Calculated properties

NaFeAs [P4/nmm]
functional: r2SCAN
magnetic moment: 0.00 μB per atom

HfMoC<sub>2</sub> [R3m]
functional: r2SCAN
K<sub>0</sub>: 294 GPa

CoTiW<sub>2</sub>S<sub>6</sub> [Cmcm]
functional: r2SCAN+rVV10
E<sub>f</sub>: -0.98 eV/atom

AlGeSe [R-3m]
functional: r2SCAN+rVV10
K<sub>0</sub>: 38 GPa

YGeRuO<sub>6</sub> [P312]
functional: r2SCAN
K<sub>0</sub>: 173 GPa

LaNbS<sub>4</sub> [Pnna]
functional: r2SCAN+rVV10
crystallographic density D<sub>x</sub>: 4.27 g/cm^3
decomposition energy ΔE<sub>d</sub> (compound minus competing phases): 61 meV per atom
energy of cohesion: 5.53 eV/atom

AgNi<sub>4</sub>O<sub>5</sub> [C2/m]
functional: r2SCAN+U
shear modulus G: 79 GPa
elastic modulus: 208 GPa

Li<sub>3</sub>MoO<sub>4</sub>(OH) [P-1], (100) surface plane
functional: r2SCAN
γ<sub>surf</sub>: 0.48 J/m^2

CsLiMgBr<sub>4</sub> [P6<sub>3</sub>]
functional: r2SCAN
E<sub>f</sub>: -1.80 eV/atom

Pb<sub>7</sub>Ti<sub>3</sub>O<sub>20</sub> [Cmmm]
functional: r2SCAN+U+rVV10
E<sub>f</sub>: -1.70 eV/atom

Lu<sub>2</sub>Zn<sub>2</sub>O<sub>5</sub> [C2/m]
functional: r2SCAN
crystallographic density D<sub>x</sub>: 7.92 g/cm^3
decomposition energy ΔE<sub>d</sub> (compound minus competing phases): 70 meV per atom
energy of cohesion: 5.67 eV/atom

HfTi<sub>4</sub>Mn<sub>2</sub> (11-23) [R-3m]
functional: r2SCAN
γ<sub>surf</sub>: 1.97 J/m^2

SrMn<sub>7</sub>O<sub>8</sub> (10-10) [P3m1]
functional: r2SCAN+U
γ<sub>surf</sub>: 0.79 J/m^2

MoAu<sub>3</sub>P<sub>2</sub> [Pm]
functional: r2SCAN+rVV10
E<sub>f</sub>: -0.25 eV/atom

MnAlB<sub>3</sub>O<sub>7</sub> [C2/m]
functional: r2SCAN+U
E<sub>f</sub>: -2.70 eV/atom

BaNiAlSi2 [R3m]
functional: r2SCAN
E<sub>f</sub>: -0.47 eV/atom

Y<sub>3</sub>AlSb<sub>4</sub> [P3m1], spin-paired calculation
functional: r2SCAN+rVV10
E<sub>f</sub>: -1.04 eV/atom

InTaS<sub>4</sub> [P2<sub>1</sub>/c]
functional: HSE06+D3
magnetic moment: 0.00 μB per atom

Mo<sub>2</sub>FeCoIrPt<sub>3</sub> [P4mm]
functional: r2SCAN
crystallographic density D<sub>x</sub>: 15.71 g/cm^3
decomposition energy ΔE<sub>d</sub> (compound minus competing phases): 88 meV per atom
energy of cohesion: 5.85 eV/atom
DOS at E<sub>F</sub>: 0.57 per eV per atom

FeNi<sub>2</sub>Al<sub>3</sub> [P-3m1]
functional: r2SCAN
calculated electronic band gap: 0.00 eV

Ti5NbC5 [C2/m]
functional: r2SCAN
K<sub>0</sub>: 235 GPa

YPd4Ga3 [P63/mmc]
functional: r2SCAN
E<sub>f</sub>: -0.77 eV/atom

Sc<sub>2</sub>Te<sub>2</sub>S [Fddd]
functional: r2SCAN+rVV10
E<sub>f</sub>: -1.68 eV/atom

HfSe [P-6m2]
functional: r2SCAN
E<sub>f</sub>: -1.33 eV/atom

Rh<sub>2</sub>WO<sub>6</sub> [P4<sub>2</sub>/mnm]
functional: r2SCAN+rVV10
E<sub>f</sub>: -1.58 eV/atom

Co<sub>2</sub>NiCu<sub>5</sub> [R-3m]
functional: r2SCAN
remark: the magnetic order is undecided
magnetic moment: 0.54 μB per atom

Ga<sub>4</sub>As<sub>3</sub>P [P-43m]
functional: r2SCAN
magnetic moment: 0.00 μB per atom

Ti<sub>4</sub>MnGaAl<sub>2</sub> (021) [Pmmm]
functional: r2SCAN
γ<sub>surf</sub>: 1.70 J/m^2

Y4AgGa3 [Imma]
functional: r2SCAN
average volume per atom: 24.2 Å3/atom

K<sub>2</sub>ReCl<sub>2</sub>F<sub>4</sub> [R-3]
functional: r2SCAN
average volume per atom: 19.8 Å3/atom

Nb<sub>2</sub>MnFe<sub>3</sub> (20-23) [P6<sub>3</sub>/mmc]
functional: r2SCAN
γ<sub>surf</sub>: 2.74 J/m^2

Y4ZrSi [P-1]
functional: r2SCAN
average volume per atom: 28.2 Å3/atom